First-principles data

evGW0@r2SCAN run on ditin trioxide (Sn2O3) [C2/m], (001) plane strained biaxially by -2% finished: theoretical band gap = 2.5 eV
HSE run on Sn4AsIBr4 [Cm] finished: theoretical band gap = 1.0 eV